First-principles data

Compound	Case	Functional	Wiberg bond order from W to F	Wiberg bond order from W to oxo	Wiberg bond order from W to water
aqueous-phase [WOF4(H2O)]−	distorted octahedral, doublet	ωB97M-V/SMD//B3LYP-D4 with no outer waters	0.56	1.82	0.19